{"compound": "Sr2Rh5Zn5", "space_group": "Pmmm", "system": "Ca substituting for Sr (next to 12 Rh and 6 Zn), 1 in 4", "method": "SevenNet-l3i5 (machine-learned potential)", "energy of substitution [eV]": -0.06}
{"compound": "ErOs2Si2", "space_group": "I4/mmm, No. 139", "method": "DFT (PBEsol)", "calculated Eg [eV]": 0.00}
{"compound": "(100) Al6AsSb5 surface", "space_group": "C2, No. 5", "system": "slab thickness = 19.3 Å", "method": "TPSS", "conduction band minimum below the vacuum level [eV]": 4.22}
{"compound": "Cs6AlSb3", "space_group": "P21/m", "system": "(010) surface, 12.9 Å film", "method": "PET-OMat-S (machine-learned potential)", "surface energy per unit area [J/m²]": 0.17}